| Crystal | Space group | Case | Theory | Remark | Result |
|---|---|---|---|---|---|
| monoclinic HfO2 | P21/c | Re on Hf's site, net spin 3 μB at charge -2 and 2 μB at charge -3, in a metastable form at charge -3 | HISS | one charge is never the lowest (negative U); the spin is unsure; such values missed their lab check | E(q = -2, R_eq of q = -3) − E(q = -2, R_eq of q = -2) 0.99 eV; Huang–Rhys S of the final charge state -2 after a vertical transition at the geometry of charge state -3 31; ħω_eff, charge state q = -2, along the -2/-3 configuration coordinate 26 meV; E(q = -3, R_eq of q = -2) − E(q = -3, R_eq of q = -3) 0.86 eV; Huang–Rhys S of the final charge state -3 after a vertical transition at the geometry of charge state -2 28; ħω_eff, charge state q = -3, along the -2/-3 configuration coordinate 24 meV |
| beta-Si3N4 | P63/m | interstitial Ti atom, total spin moment of 2 μB in the 0 charge state and 1 μB in the -1 charge state, with a metastable structure in the 0 charge state | HISS | one charge is never the lowest (negative U); such values missed their lab check | E(q = 0, R_eq of q = -1) − E(q = 0, R_eq of q = 0) 0.99 eV; Huang–Rhys S of the final charge state 0 after a vertical transition at the geometry of charge state -1 26; ħω_eff, charge state q = 0, along the 0/-1 configuration coordinate 33 meV; E(q = -1, R_eq of q = 0) − E(q = -1, R_eq of q = -1) 0.84 eV; Huang–Rhys S of the final charge state -1 after a vertical transition at the geometry of charge state 0 20; ħω_eff, charge state q = -1, along the 0/-1 configuration coordinate 35 meV |
| diamond cubic Si | Fd-3m | divacancy, M_tot = 1 μ_B at q = +1, M_tot = 0 μ_B at q = 0 | r²SCAN | may be a broken-symmetry spin state; such values missed their lab check | E(q = +1, R_eq of q = 0) − E(q = +1, R_eq of q = +1) 0.05 eV; Huang–Rhys S of the final charge state +1 after a vertical transition at the geometry of charge state 0 3.2; ħω_eff, charge state q = +1, along the +1/0 configuration coordinate 16 meV; E(q = 0, R_eq of q = +1) − E(q = 0, R_eq of q = 0) 0.06 eV; Huang–Rhys S of the final charge state 0 after a vertical transition at the geometry of charge state +1 3.4; ħω_eff, charge state q = 0, along the +1/0 configuration coordinate 17 meV |
| α-quartz SiO2 | - | As-for-Si substitution adjacent to an interstitial H atom, total spin moment of 1 μB in the +1 charge state and 0 μB in the 0 charge state, with a metastable structure in the 0 charge state | r²SCAN | one charge is never the lowest (negative U); such values missed their lab check | E(q = +1, R_eq of q = 0) − E(q = +1, R_eq of q = +1) 1.32 eV; Huang–Rhys S of the final charge state +1 after a vertical transition at the geometry of charge state 0 43; ħω_eff, charge state q = +1, along the +1/0 configuration coordinate 25 meV; E(q = 0, R_eq of q = +1) − E(q = 0, R_eq of q = 0) 1.71 eV; Huang–Rhys S of the final charge state 0 after a vertical transition at the geometry of charge state +1 57; ħω_eff, charge state q = 0, along the +1/0 configuration coordinate 25 meV |
| InGaZnO4 (indium gallium zinc oxide) | P2/m | Se-for-O substitution, cation-ordered structure, O site coordinated by 1 Ga + 3 In, average distance 2.15 Å, total magnetic moment 1 μB for q = +1 and 0 μB for q = 0, metastable configuration for q = +1 | DD-r2SCAN | one charge is never the lowest (negative U); such values missed their lab check | E(q = +1, R_eq of q = 0) − E(q = +1, R_eq of q = +1) 0.78 eV; Huang–Rhys S of the final charge state +1 after a vertical transition at the geometry of charge state 0 26; ħω_eff, charge state q = +1, along the +1/0 configuration coordinate 23 meV; E(q = 0, R_eq of q = +1) − E(q = 0, R_eq of q = 0) 1.02 eV; Huang–Rhys S of the final charge state 0 after a vertical transition at the geometry of charge state +1 31; ħω_eff, charge state q = 0, along the +1/0 configuration coordinate 27 meV |
| 4H-SiC | - | carbon divacancy, on a hexagonal C lattice site and a quasi-cubic C lattice site, respectively, total spin moment 1 μB in the +3 charge state and 0 μB in the +2 charge state | r²SCAN | the pair isn't bound at some charges; such values missed their lab check | E(q = +3, R_eq of q = +2) − E(q = +3, R_eq of q = +3) 0.60 eV; E(q = +2, R_eq of q = +3) − E(q = +2, R_eq of q = +2) 0.56 eV |